Calculated properties

NaAgGa2O4 (No. 166), (1,1) superlattice
functional: rMGGAC
CBM effective mass: 0.39 m₀

K4PdP2S8 (P-1)
functional: HSE06
theoretical minimum vertical band gap: 2.929 eV

HfZrGe2O8 (No. 119), (100) biaxial strain, ε = +3%
functional: PET-OMat-S (machine-learned potential)
E(ε) − E(0): 27.35 meV atom⁻¹
mean in-plane stress (negative in compression): 11.49 GPa

TaVSi2Sb2 (No. 99)
functional: HSE06
remark: without LO-TO splitting
top zone-centre optical mode: 402 cm⁻¹

lanthanum disulfide (No. 12), using the LaSe2 cell parameters
functional: r2SCAN
total (electronic + ionic) dielectric constant: 23.4

PtZn3 (No. 123)
functional: PBEsol
E_f: -0.25 eV atom⁻¹

BaNi2P2 (No. 139), external pressure of 4.5 GPa
functional: r2SCAN
near-Fermi-level density of states (DOS, window half-width ≈ 0.2 eV): 0.670 states/eV per atom

Rb2NaTeH (No. 123)
functional: HSE06
volumetric mass density: 3.380 g/cc
mean nearest-neighbor separation: 2.889 Å
a-axis length: 5.582 Å
c-axis length: 5.086 Å
average distance from the Na site to its 2 nearest neighbors: 2.543 Å

Zr2TaSi2 (No. 127)
functional: mBEEF
mean atomic volume: 17.3 Å^3/atom

Sc2CH2 (P-3m1), +1% biaxial strain in the (0001) plane
functional: AM05
mean atomic volume: 10.7 Å^3/atom

NiCo2Pt (P4/mmm)
functional: r2SCAN+SOC
near-Fermi-level density of states (DOS, window half-width ≈ 0.2 eV): 0.742 states/eV per atom
maximum local spin moment: 2.057 μ_B
maximum on-site orbital magnetic moment (absolute value): 0.088 μ_B

CuHg2GaSeS3 (No. 1)
functional: r2SCAN
average distance d_avg from S to the 4 nearest atoms: 2.438 Å